DFT results

At the HSE06 level, Bi on Si's site in diamond cubic Si (Fd-3m) (in its lowest form at each charge) (remark: a charge isn't stable at this strain) shows a change in formation energy at -2% biaxial strain in the (001) plane (charge 0) of 163 meV, a change in formation energy at +2% biaxial strain in the (001) plane (charge 0) of -264 meV, a change in formation energy at -1% strain under uniaxial stress along [110] (charge 0) of 40 meV and a change in formation energy at +1% strain under uniaxial stress along [110] (charge 0) of -63 meV. At the HSE06 level, a Si-for-Zr substitution (SiZr) in monoclinic ZrO₂ (global-minimum configuration found for each charge state) (remark: the supercell may bias an open shell's anisotropy; it may have changed its form; not checked against measurements) shows a change in formation energy at -2% biaxial strain in the (001) plane (charge +1, Fermi level at the valence band top) of -527 meV.